pristine Ir(111), surface Ir atom (bonded to 9 Ir, and to Cl and Ti of the adsorbate; 0.1 Å above the adsorbate-free surface's top heavy atom) beside intact adsorbed TiCl4, coverage 0.98 × 10¹⁴ cm⁻² by r²SCAN on r²SCAN+rVV10 geometries -> Bader charge of Ir (ground state) 0.01 e, Bader charge of Ir (with the core hole, counting its charge) -0.14 e